Simulation summary

With r2SCAN on r2SCAN+rVV10 geometries, we obtain for 2H-WSe2 (P63/mmc) with Ta on 12.5% of the W sites (2.0×10²¹ cm⁻³) (bulk layered crystal, periodic array of neutral dopants, at the undoped r2SCAN+rVV10 lattice, no spin-orbit coupling) (remark: not checked against measurements) a number of free holes per dopant of 1. Calculations on 2H-MoSe2 (P63/mmc) substitutionally doped with phosphorus to 6.7×10²⁰ cm⁻³ (2.08% of the selenium sites) (bulk layered crystal, periodic array of neutral dopants, at the undoped r2SCAN+rVV10 lattice, no spin-orbit coupling) with r2SCAN on r2SCAN+rVV10 geometries (remark: not checked against measurements) yield a number of free holes per dopant of 1. Calculations on SiGe (space group F-43m) doped with 7.3×10²⁰ cm⁻³ In occupying 3.12% of the Ge sublattice (ordered alloy, periodic array of neutral dopants, at the undoped r2SCAN lattice, no spin-orbit coupling) with r²SCAN (remark: not checked against measurements) yield a number of free holes per dopant of 1. Calculations on SiGe (space group F-43m) doped with Tl to 1.5×10²¹ cm⁻³ (6.25% substitution of Si) (ordered alloy, periodic array of neutral dopants, at the undoped r2SCAN lattice, no spin-orbit coupling) with LAK on r2SCAN geometries (remark: not checked against measurements) yield a number of free holes per dopant of 1. With TASK on r2SCAN geometries, we obtain for SiGe (space group F-43m) doped with Al to 1.5×10²¹ cm⁻³ (6.25% substitution of Ge) (ordered alloy, periodic array of neutral dopants, at the undoped r2SCAN lattice, no spin-orbit coupling) (remark: not checked against measurements) a number of free holes per dopant of 1. With HSE06 on r2SCAN geometries, we obtain for SiGe (space group F-43m) doped with 7.3×10²⁰ cm⁻³ B occupying 3.12% of the Si sublattice (ordered alloy, periodic array of neutral dopants, at the undoped r2SCAN lattice, no spin-orbit coupling) (remark: not checked against measurements) a number of free holes per dopant of 1 and a computed band gap of the undoped host of 1.091 eV. Calculations on cubic SiC (3C, F-43m) with 3.7% of the silicon atoms replaced by gallium (1.8×10²¹ cm⁻³) (periodic array of neutral dopants, at the undoped r2SCAN lattice, no spin-orbit coupling) with LAK on r2SCAN geometries (remark: not checked against measurements) yield a number of free holes per dopant of 1. Calculations on 2H-MoTe2 (P63/mmc) substitutionally doped with tantalum to 4.1×10²⁰ cm⁻³ (3.12% of the molybdenum sites) (bulk layered crystal, periodic array of neutral dopants, at the undoped r2SCAN+rVV10 lattice, no spin-orbit coupling) with r2SCAN on r2SCAN+rVV10 geometries (remark: not checked against measurements) yield a number of free holes per dopant of 1. With r²SCAN, we obtain for Mg-substituted GaN (P63mc, Ga-site dopant fraction 2.08%, dopant density 9.2×10²⁰ cm⁻³) (periodic array of neutral dopants, at the undoped r2SCAN lattice, no spin-orbit coupling) (remark: not checked against measurements) a number of free holes per dopant of 1. With TASK on r2SCAN geometries, we obtain for Fd-3m Ge_(1−x)Tl_x with x = 0.781% (3.4×10²⁰ substitutional Tl atoms per cm³) (periodic array of neutral dopants, at the undoped r2SCAN lattice, no spin-orbit coupling, conduction band edge taken at L) (remark: not checked against measurements) a number of free holes per dopant of 1. With LAK on r2SCAN geometries, we obtain for InP (F-43m) with Ge on 3.12% of the P sites (6.1×10²⁰ cm⁻³) (periodic array of neutral dopants, at the undoped r2SCAN+rVV10 lattice, no spin-orbit coupling) (remark: not checked against measurements) a number of free holes per dopant of 1. With LAK on r2SCAN geometries, we obtain for GaAs (space group F-43m) doped with 3.4×10²⁰ cm⁻³ C occupying 1.56% of the As sublattice (periodic array of neutral dopants, at the undoped r2SCAN lattice, no spin-orbit coupling) (remark: not checked against measurements) a number of free holes per dopant of 1.